formula; symmetry; case; functional; remark; result
alpha-quartz silicon dioxide; P3221, trigonal; Mg–N defect pair (MgSi–NO), defect charge -1, C1 point symmetry; HSE06 at r²SCAN's lattice; -; N-Si bond distance at the defect site 1.756 angstrom
β-Si3N4(0001) termination carrying 6.0 NH2 + 6.0 NH per nm²; -; "surface N atom (bonded to 2 Si, and to Hf of the adsorbate; 1.5 Å below the adsorbate-free surface's top heavy atom) beside the adsorbed product of the step Hf-N-H* + TaCl5 → Hf-N-TaCl4* + HCl (earlier: HfCl4 binds at N-H and loses Cl as HCl, then NH3 replaces the grafted group's Cl with NH2, releasing HCl (three times)), areal coverage of 0.67 per square nanometer"; r²SCAN+rVV10; the product may have lower forms; "r(N-Si) 1.69 angstrom; nitrogen–hafnium bond distance to the adsorbate 2.10 angstrom"